DFT results

* NiFe, (110) film, about 10 Å thick ({110} on the underlying cubic axes): vdW-DF-cx electron work function 3.90 eV
* In2AlAs3 (indium aluminum arsenide) (space group Cm, monoclinic), mercury-on-aluminum substitution (Hg_Al), 1-in-5 replacement: DFT-LDA computed energy gap between occupied and unoccupied states 0.000 eV
* IrCo2Ni2Al5 (space group P4mm), (110) surface, 8.2 Å film: r²SCAN electron work function 4.90 eV
* Ni-Cu-In compound NiCuIn3 (space group P3m1, trigonal): GGA-PBEsol electronic DOS in a window of about ±0.4 eV centered on the Fermi energy 0.263 states/eV per atom
* Al5AsGa3N7 (space group Cm, monoclinic), tin-on-gallium substitution (Sn_Ga) (site 1 of 3), 1-in-6 replacement: optB88-vdW (remark: doubtful: it includes the strain energy of another functional's geometry) substitutional energy 2.54 eV
* Co-Fe compound CoFe (space group Pm-3m, cubic), (110) surface, 7.9-Å-thick slab: TM electronic DOS in a window of about ±0.2 eV centered on the Fermi energy 0.573 states/eV per atom, spin polarisation of the electronic states near the Fermi level -49.13 %, highest spin moment of any atom 2.882 μ_B
* CuSn2Sb3 (copper tin antimonide) (space group Cc, monoclinic), lead-on-tin substitution (Pb_Sn) (site 2 of 2), 1-in-12 replacement: r2SCAN+SOC (remark: doubtful: it includes the strain energy of another functional's geometry) substitutional energy 0.26 eV
* Y6GeTe3Se2 (space group C2/m): WC electronic DOS in a window of about ±0.4 eV centered on the Fermi energy 0.418 states/eV per atom